First-principles data

Crystal	Symmetry	Theory	Remark	Result
Zn3Al12Ge	No. 123	DFT (r2SCAN)	-	ε′(633 nm) -51; dielectric loss factor ε″ at 633 nm wavelength 37
Cu2CdGeTe2Se2	No. 42	r2SCAN+rVV10	-	density of states at the Fermi level 0.006 per eV per atom
Ba2DyUO6	I4/m	r2SCAN+U shifted to the HSE06 gap	-	refractive index at 589 nm (E ⊥ c) 2.01; index of refraction along c at a wavelength of 589 nm 2.04
Rb2Ce2DyS6	No. 12	r2SCAN+rVV10	4f levels left out	total magnetic moment without the Dy 4f contribution 1 μB per formula unit; magnetic polarization J without the 4f moments of dysprosium 0.035 T; Fermi-level spin polarization in percent (Dy 4f moments excluded) 100